An H atom (of a hydroxyl; nearest O at 0.971 and 2.18 Å; its O has Zn at 1.97 Å (which has 4 O), In at 2.12 Å (6 O)) at interstitial H (charge +1; as a hydroxyl; nearest metals Zn at 2.4 Å, In at 2.7 Å, Zn at 2.9 Å, Ga at 3.0 Å and Zn at 3.0 Å) in amorphous InGaZnO4 (cooled at 3 K/ps) was studied in HSE06 on r²SCAN geometries (remark: such values missed their lab check, which had only other elements; a learned potential made the glass; includes a lasting rearrangement of the glass), where its quadrupolar coupling C_Q(²H) equals 0.279 MHz and its asymmetry η$_Q$ of the quadrupole coupling tensor equals 0.06.